Simulation summary

## a-SiO2 with a surface OH coverage of 4.1 per nm², bis(ethylcyclopentadienyl)ruthenium adsorbed on a full inhibitor layer of butyl(dimethylamino)dimethylsilane (bound by SiMe2(nBu)(NMe2) + H* → SiC6H15* + C2H7N; 2.1 per nm²), less one molecule per cell,, cell footprint 1.45 nm²
transition-state theory on HSE06-D3(BJ)//r2SCAN+rVV10 results
remark: not checked against measurements; one patch of a glass that a learned potential made; the slab has a lower form; with estimated vibrations
activation energy for molecular desorption from the Arrhenius equation at 250 °C: 1.05 eV
log10 of the molecular desorption rate constant in s⁻¹ at 150 °C: 5.7
log10 of the molecular desorption rate constant in s⁻¹ at 250 °C: 8.1
log10 of the molecular desorption rate constant in s⁻¹ at 350 °C: 9.7

## a-Si3N4 with 4.3 NH2/nm² and 4.3 NH/nm², dichlorobis(cyclopentadienyl)hafnium adsorbed on a full inhibitor layer of acetic acid (bound by AcOH + NH2* → C2H3O2* + NH3; 4.3 per nm²), less one molecule per cell,, cell footprint 1.16 nm²
transition-state theory on ωB97M-V//r2SCAN+rVV10 results
remark: not checked against measurements; one patch of a glass that a learned potential made; the slab has a lower form; with estimated vibrations
activation energy for molecular desorption from the Arrhenius equation at 250 °C: 1.09 eV
log10 of the molecular desorption rate constant in s⁻¹ at 150 °C: 4.6
log10 of the molecular desorption rate constant in s⁻¹ at 250 °C: 7.1
log10 of the molecular desorption rate constant in s⁻¹ at 350 °C: 8.8

## clean W(110), trichloro(cyclopentadienyl)hafnium adsorbed on a full inhibitor layer of butanethiol (bound by BuSH → C4H9* + S* + ½ H2; 2.7 per nm²), cell footprint 1.48 nm²
transition-state theory on optB88-vdW//r2SCAN+rVV10 results
remark: not checked against measurements; with estimated vibrations
activation energy for molecular desorption from the Arrhenius equation at 250 °C: 0.79 eV
log10 of the molecular desorption rate constant in s⁻¹ at 150 °C: 8.3
log10 of the molecular desorption rate constant in s⁻¹ at 250 °C: 10.1
log10 of the molecular desorption rate constant in s⁻¹ at 350 °C: 11.3

## bare Ru(0001), butanoic acid adsorbed, 1.01 nm² cell
transition-state theory on rev-vdW-DF2//r2SCAN+rVV10 results
remark: this method missed its lab check on desorption
activation energy for molecular desorption from the Arrhenius equation at 250 °C: 0.98 eV
log10 of the molecular desorption rate constant in s⁻¹ at 150 °C: 5.6
log10 of the molecular desorption rate constant in s⁻¹ at 250 °C: 7.9
log10 of the molecular desorption rate constant in s⁻¹ at 350 °C: 9.4
log10 of the molecular desorption rate constant in s⁻¹ at 450 °C: 10.4

## clean amorphous HfO2, (dimethylamino)trimethylsilane adsorbed, cell footprint 1.19 nm²
transition-state theory on optB88-vdW//r2SCAN+rVV10 results
remark: not checked against measurements; one patch of a glass that a learned potential made
activation energy for molecular desorption from the Arrhenius equation at 250 °C: 1.62 eV
log10 of the molecular desorption rate constant in s⁻¹ at 150 °C: -0.3
log10 of the molecular desorption rate constant in s⁻¹ at 250 °C: 3.4
log10 of the molecular desorption rate constant in s⁻¹ at 350 °C: 5.9
log10 of the molecular desorption rate constant in s⁻¹ at 450 °C: 7.7